1. amorphous ternary oxide containing indium and gallium in a mole ratio of 1 to 5, Ga atom (bonded to 4 O and 1 H; to 4 O without the defect; 2.11 Å from the defect) at an O vacancy holding one H (charge -1; as H on metal; the missing O was bonded to 1 In and 2 Ga; nearest metals Ga at 1.3 Å, Ga at 1.8 Å, In at 2.4 Å, Ga at 3.1 Å and Ga at 3.6 Å): r²SCAN (remark: not checked against measurements; a learned potential made the glass; the structure isn't a minimum in HSE06; it may ionize in a larger cell; metals trap two of the electrons, and in HSE06 such forms are almost never as stable as charge +1; without the cell's charged background, about 0.2 eV higher per unit of positive charge; with the core hole its sign may differ) initial-state chemical shift of the Ga 1s binding energy from its mean in the defect-free film -0.62 eV, initial-state Ga 1s core-level binding energy shift relative to the same atom in the defect-free structure 0.11 eV
2. a-InGaZnO₄ (low density, 5.53 g/cc), Ga atom (with a share of the trapped electrons; neighbours O at 1.87, 1.91 and 1.92 Å; nearest metal Zn at 2.49 Å; 1.89 Å from the defect) at an O vacancy holding one H (charge -1; as H on metal; the missing O was bonded to 1 Ga and 2 Zn; nearest metals Zn at 1.2 Å, Zn at 1.8 Å, Ga at 1.9 Å, Zn at 3.3 Å and Ga at 3.8 Å): r²SCAN (remark: not checked against measurements; a learned potential made the glass; it may ionize in a larger cell; metals trap two of the electrons, and in HSE06 such forms are almost never as stable as charge +1; without the cell's charged background, about 0.2 eV higher per unit of positive charge; with the core hole its sign may differ) initial-state chemical shift of the Ga 1s binding energy from its mean in the defect-free film -0.66 eV, initial-state Ga 1s core-level binding energy shift relative to the same atom in the defect-free structure 0.01 eV